At the PBEsol level, Sn₅Mg (R32) shows a V/N of 25 Å^3/atom.
According to GAM, ScFe₂CrN (P4/mmm) has a formation energy from the elements of 0.2 eV per atom.
At the r2SCAN level, TiVP (Pmmn) shows an average DOS within approximately ±0.2 eV of the Fermi level of 0.581 states/eV per atom.
According to PET-OMat-S (machine-learned potential), SrPdAl3 (I4mm) (+3.38% shear strain between [001] and [110]) has a strain energy of 2.744 meV/atom and a shear stress σ_s of 1.245 GPa.
At the HSE06 level, ZrHf₂CN₂ (P3m1) (uniaxial [11-20] strain of -1.5%) shows a V/N of 12 Å^3/atom.
At the vdW-DF-cx level, Ca2GeO4 (Pbam) (on the lattice of Ca2SnO4) shows a calculated bandgap energy of 2.1 eV.
According to mBEEF, Fe₃Mn₂ (Fmmm) has a net spin moment of 1.8 μB per atom.
At the HISS level, inverse Heusler SnRuMn₂ ((111) biaxial strain, ε_∥ = -1.5%, ε_⊥ = 0) shows an average DOS within approximately ±0.2 eV of the Fermi level of 0.281 states/eV per atom, a near-E_F spin polarization of 43.63 % and a max. atomic spin moment m_s of 4.269 μB.
According to PET-OMAD-S (machine-learned potential), Zr₂S (P6₃/mmc) (uniaxial [0001] strain of +0.75%) has a V/N of 20 Å^3/atom.
At the r2SCAN-L level, Pt₄MoW (P4/mmm) shows a calculated bandgap energy of 0.0 eV.
At the r2SCAN level, Ru₂YP₂ (I4/mmm) shows a unit-cell edge length a of 4.032 Å, a unit-cell edge length c of 9.567 Å, a ρ_calc of 7.537 g/cm3 and a nearest-neighbor distance averaged over all atoms of 2.490 Å.
At the BEEF-vdW level, WTiS2Se2 (P-6m2) shows a calculated bandgap energy of 0.0 eV.
At the r2SCAN level, InSc₃N₄ (I4/mmm) (under 1.5 GPa) shows a lowest zone-centre optic mode frequency (negative when imaginary) of 176.7 cm-1, a lattice thermal conductivity at 300 K, averaged over x, y and z of 19.49 W/mK, a lattice thermal conductivity κ_⊥ (normal to c) at 300 K of 20.48 W/mK, a c-axis phonon thermal conductivity κ_ph at T = 300 K of 17.53 W/mK and an average lattice thermal conductivity of the isotopically pure crystal at 300 K of 19.52 W/mK.
According to r2SCAN0, BeCu2SnSeS3 (P1) (at 20 GPa) has a calculated bandgap energy of 3.1 eV.
At the r2SCAN level, hcp hafnium shows a lowest zone-centre optic mode frequency (negative when imaginary) of 87.72 cm-1, a ρ_ab (phonon-limited, 300 K) of 27.74 μΩ-cm, a phonon-limited resistivity along the c axis at 300 K of 26.08 μΩ-cm, an electron-phonon interaction constant lambda of 0.382 and an electronic MFP λ_e (T = 300 K) of 5.534 nm. Experimentally, Hf (P63/mmc) has a resistivity of 32 μΩ cm (hexagonal, single crystal, in the basal plane, 273 K), a resistivity of 32.7 μΩ cm (hexagonal, single crystal, along c, 273 K) and an electron–phonon coupling constant of 0.34 (by McMillan's formula).
At the r2SCAN level, AlMoOCl₄ (C2/m) (remark: doubtful) shows a net spin moment of 0.1 μB per atom.
According to DD-r2SCANH, ZrHfN₂O (I4mm) (uniaxial [110] strain of +1%) has a calculated bandgap energy of 3.3 eV.
According to PET-MAD-S 1.6 (machine-learned potential), Sc₂CsRbSe₄ (P-6m2) (remark: without LO-TO splitting) has a highest phonon wavenumber at q = 0 (without LO–TO splitting) of 295 cm-1.
According to LDA, InSn (P4/mmm) has an average DOS within approximately ±0.2 eV of the Fermi level of 0.489 states/eV per atom.
At the HSE06 level, Cu₄PdCa (F-43m) (fixed CaPdAg₄ cell) shows a calculated bandgap energy of 0.0 eV.
According to PET-OMat-S (machine-learned potential), NiPtCuW (I-4m2) (remark: without LO-TO splitting) has a highest phonon wavenumber at q = 0 (without LO–TO splitting) of 217 cm-1.
According to WC, SnPt₂Rh (P4/mmm) (uniaxial [110] strain of -2.4%) has an average DOS within approximately ±0.2 eV of the Fermi level of 0.656 states/eV per atom and a Fermi velocity averaged over the Fermi surface of 3.018 10⁵ m/s.
According to HSE06, K2CdSnS4 (I-4) has a calculated minimum direct energy gap of 2.802 eV.
According to r2SCAN, η-Sn₄Au (Ccce) ((010) biaxial strain, ε = +1.6%) has a maximum first-shell bond length around tin of 3.073 Å and a relative change in the (010) interplanar spacing of -2.075 %.